DFT results

## tetragonal dititanium nitride (space group P42/mnm), migration of the titanium vacancy, self-diffusion
RPBE on r2SCAN geometries results
remark: not checked against measurements; activation energies built on it missed their lab check
E_m (3D): 2.24 eV

## SiH2(NHtBu)2 adsorbed on fluorinated monoclinic ZrO2(-111), with 18.0 F per nm², coverage 0.75 per nm², intact
r2SCAN+rVV10 results
remark: the surface is metastable, as it has a lower form; a bond of the surface opens
d_min(H_ads-Zr_surf): 2.12 Å
largest change in silicon-hydrogen bond length on adsorption: 0.074 Å
largest change in silicon-nitrogen bond length on adsorption: -0.035 Å
largest change in carbon-nitrogen bond length on adsorption: 0.019 Å

## reaction 3 Ir(CH2CHCH2)3(g) + 10 SiH2I2(g) → Ir3Si5(s) + 5 SiI4(g) + 9 CH3CHCH2(g) + 11/2 H2(g)
ωB97M-V with measured sublimation enthalpies and rev-vdW-DF2's formation energy of the solid results
remark: this method missed its lab check
enthalpy change of the reaction at 298 K: -11.51 eV

## the gas-phase dissociative ionization e⁻ + LaCl2I → LaClI + Cl⁺ + 2 e⁻
B2GP-PLYP-D3(BJ)//ωB97X-D3(BJ) results
remark: not checked against measurements
thermochemical threshold at 0 K: 18.06 eV

## third transition state in the aqueous cleavage of the Si-N bond of Si(NH2)3-NH2 (a cluster model of silicon nitride) by H3PO4 with H3O⁺, 3 further explicit waters, etchant at 1 mol/L, its parts already together, associative path; at this point: Si-O forms
B3LYP-D4/C-PCM results
Si–N(leaving group) distance: 1.930 Å
abs(ν_imag): 112 cm-1
internuclear distance of the nascent Si–O bond: 2.365 Å
angle between the forming bond and the leaving-group bond: 90 °

## gas-phase dissociative ionization e⁻ + MnMe(CO)4 → MnMe(CO)3 + CO⁺ + 2 e⁻
ωB97M-V//ωB97X-D3(BJ) results
remark: not checked against measurements; a ground state's spin is unsure
thermochemical threshold at 0 K: 15.46 eV

## interstitial B at the Σ5 (310)[001] symmetric tilt grain boundary in L12 Al3Sc, 1.89 solute atoms per nm²
r2SCAN + Landauer transport results
remark: this method missed its lab check on pure metals' clean boundaries; may not be converged
added area-specific resistance vs. the undoped boundary: 0.25 fΩ m²
specific resistance: 2.04 fΩ m²
electron reflection coefficient R (mean): 54.1 %
conductance per area from the Landauer formula: 0.2651 ×10¹⁵ S/m²

## gas-phase reaction Ti(iPr)4 → TiH(iPr)3 + propene
CCSD(T)//PBE0-D3(BJ) results
remark: not checked against measurements
reaction enthalpy change, ΔH_rxn (298 K): 117.8 kJ/mol

## dissociative electron attachment to gas-phase Sb(OH)3 producing Sb(OH)2⁻ and OH
PBE0-D3(BJ)//ωB97X-D3(BJ) results
remark: not checked against measurements
thermochemical threshold at 0 K: 2.72 eV

## CuAu-I ordered In0.5Ga0.5As (space group P-4m2), zirconium atom occupying a gallium lattice site, In and Ga in alternate (001) planes (the real alloy is mostly random), charge +1, atom: Ga with 4 As at 2.45 to 2.49 Å, 4.2 Å from the defect
r2SCAN meta-GGA results
ground-state Bader charge of Ga: 0.69 e
shift in the QTAIM atomic charge of Ga from its value in the defect-free crystal: 0.01 e

## Pca2₁ Hf0.5Zr0.5O2 with 6.25% Ge on the cation sites, (111) film at -1% biaxial strain, one quasi-random Hf15Zr15Ge2O64 cell, lowest unconstrained path found for polarization reversal in 32 formula units
HSE06 on r2SCAN+rVV10 geometries results
calculated energy band gap (at the transition state): 5.78 eV

## amorphous SiO2 slab terminated with OH at an areal density of 4.1 nm⁻², etch step (*O)2SiCl2 + HCl(g) + H2O(g) → (*O)SiCl3 + *OH + H2O(g) (HCl breaking the Si-O back bond, with H2O as the proton's relay; once the site has reacted with 1 HCl), at the Si that starts bonded to O at 1.60, O at 1.61, Cl at 2.02 and Cl at 2.04 Å, whose 1.61 Å bond breaks, 1.45 nm² cell
r2SCAN+rVV10 results
remark: one patch of a glass that a learned potential made; one site of one small amorphous model; the surface is metastable, as it has a lower form
calculated thin-slab energy gap before the reaction step, taking surface states into account: 6.35 eV
calculated E_LUMO − E_HOMO of the reacted thin slab (surface states counted, any gas product removed): 6.41 eV

## gallium nitride, bromine atom occupying a nitrogen lattice site, charge +2
r2SCAN meta-GGA results
diagonal element of the isotropic on-site force-constant matrix of Br: 11.5 eV/Å²

## TiN(111) with a complete O monolayer at the would-be N positions and 1/3 ML of H bound to O, N atom (in C4H12N, which has no bond to the surface; bonded to 3 H and C; donating 2 H bonds to O) of reacted BuNH2 (turned into C4H12N (with H from the slab, with no bond to the surface)), coverage 1.08 per nm²
r2SCAN ΔSCF on r2SCAN+rVV10 geometries results
remark: its lab check passed, but had no case like this; an idealized termination; other products may be lower; the hole is probably overscreened in this small cell; a charge-transfer final state, so the main line may lie higher
nitrogen 1s electron binding energy below the Fermi level after calibration against a single experimental peak: 402.37 eV
N 1s core-level shift with respect to the substrate line: 5.15 eV
N 1s final-state shift vs. the substrate line: 2.46 eV

## a-InGaZnO4 (cooling rate 3 K/ps), O atom (bonded to 1 In, 1 Ga and 1 Zn at 1.83 to 2.14 Å), defect-free, quenched sample 1
LAK on r2SCAN geometries results
remark: such values missed their lab check; a learned potential made the glass
oxygen-17 quadrupolar coupling C_Q: 5.22 MHz

## monoclinic hafnium oxide (space group P21/c), complex formed by a fluorine atom occupying an oxygen lattice site and a vacancy on the oxygen sublattice, charge -2, spin 1/2, on the O site with 4 Hf at a mean 2.20 Å and the O site with 3 Hf at a mean 2.08 Å, about C1 symmetry, nucleus: O with 4 Hf at 2.08 to 2.26 Å, 2.13 Å from the atom with the most spin
r2SCAN on HSE06 geometries results
¹⁷O quadrupole coupling constant: -0.98 MHz
Voronoi atomic spin population ρ: 0.071 electrons